Computed values

optPBE-vdW gives Sr$_{3}$Al$_{2}$O$_{6}$ in I4/mmm a formation energy of -3.17 eV per atom. In experiments on Sr3Al2O6 (Pa-3), the formation enthalpy is -844.79 kcal/mol, or -3.3303 eV/atom (298 K).
PBEsol gives SrPd$_{2}$Pt$_{2}$Ag in Imm2 a formation energy of -0.37 eV per atom.
r2SCAN+D3(BJ) gives LiMgHgBi in F$\bar{4}$3m (remark: doubtful: it includes the strain energy of another functional's geometry) a formation energy of -0.35 eV per atom.
SOGGA predicts that Ti$_{3}$Zn$_{2}$Ga in Cmmm has a formation energy of -0.35 eV per atom.
HSE06 gives PbSiGe$_{4}$ in Cc a formation energy of 0.13 eV per atom.
PBEsol gives SrMg$_{2}$AsSb in P3m1 a formation energy of -0.84 eV per atom.
RPA@r2SCAN gives Na$_{2}$GeBrCl$_{3}$ in Amm2 a formation energy of -1.49 eV per atom.
HSE06 gives HfZr$_{5}$C$_{3}$N$_{3}$ in P3m1 (remark: doubtful: it includes the strain energy of another functional's geometry) a formation energy of -1.30 eV per atom.
rVV10 predicts that BeInAlTe$_{2}$Se$_{2}$ in C2 (remark: doubtful: it includes the strain energy of another functional's geometry) has a formation energy of -0.50 eV per atom.
PBEsol predicts that Al$_{3}$InSb$_{2}$Bi$_{2}$ in Fmm2 has a formation energy of 0.00 eV per atom.
AM05 gives Al$_{4}$As$_{3}$Bi in Amm2 a formation energy of -0.21 eV per atom.
vdW-DF-cx gives VSi5C6 in P3m1 (remark: doubtful: it includes the strain energy of another functional's geometry) a formation energy of -0.16 eV per atom.
r2SCAN predicts that Gd$_{3}$C in Immm has a formation energy of -0.22 eV per atom.
AM05 gives Ti$_{2}$TaSn in Cmcm (remark: doubtful: it includes the strain energy of another functional's geometry) a formation energy of -0.32 eV per atom.
r2SCAN+rVV10 gives TiV$_{2}$SiC$_{4}$ in Pmm2 a formation energy of -0.09 eV per atom.
MACE-MPA-0 (machine-learned potential) gives SrTiPt$_{2}$Al in I$\bar{4}$m2 a formation energy of -0.90 eV per atom.
r2SCAN+SOC predicts that LaYAg$_{2}$ in Fm$\bar{3}$m has a formation energy of -0.29 eV per atom.
PET-MAD-S 1.6 (machine-learned potential) gives Sr$_{2}$BeAs$_{2}$ in Cmc2$_{1}$ a formation energy of -1.08 eV per atom.
PBEsol predicts that NbTa2W3 in P4/mmm has a formation energy of -0.08 eV per atom.
HSE06 gives Zr$_{8}$In in I4/mmm a formation energy of -0.08 eV per atom.
TM predicts that K$_{4}$SnPbSe$_{2}$Te$_{2}$ in Pm has a formation energy of -0.85 eV per atom.
LDA gives Ta5As2P3 in P-6m2 a formation energy of -0.86 eV per atom.
SevenNet-l3i5 (machine-learned potential) gives ScInSe2 in R3m a formation energy of -1.15 eV per atom.
r2SCAN+SOC predicts that Cs$_{3}$RbAu$_{2}$Sb$_{2}$ in Pm has a formation energy of -0.62 eV per atom.